Computed values

Sc2Y (P6/mmm) was studied in vdW-DF-cx, where its theoretical band gap Eg equals 0.00 eV.

Within HSE12s, Au2Ag3 (R-3m) (on the lattice of Ni2Ag3) is found to have a theoretical band gap Eg of 0.00 eV.

Mg3Hg2ZnS6 (P3m1) (on the lattice of Cd3Hg2ZnS6) was studied in HISS+SOC, where its theoretical band gap Eg equals 1.95 eV.

Within r2SCAN+D3(BJ)-ATM, In2Al2PAs3 (R3m) (+3.38% shear strain between [1-100] and [11-20]) is found to have a theoretical band gap Eg of 1.13 eV.

Na4Au2PAs (Amm2) was studied in HISS, where its theoretical band gap Eg equals 0.92 eV.

ordered Hf0.5Ti0.5Ni2 (F-43m) was studied in vdW-DF2, where its theoretical band gap Eg equals 0.00 eV.

Within HISS+SOC, Mo2ReSSe5 (Cm) (-2.4% biaxial strain in the (001) plane, other dimensions held) is found to have a theoretical band gap Eg of 0.00 eV.

Experiment gives unstrained Ta2C (hexagonal L'3 type, P63/mmc) a band gap of 0 eV (a metal, no gap). Within HSEsol, Ta2C (tantalum hemicarbide) (R-3m) (on the lattice of Zr2C) is found to have a theoretical band gap Eg of 0.00 eV.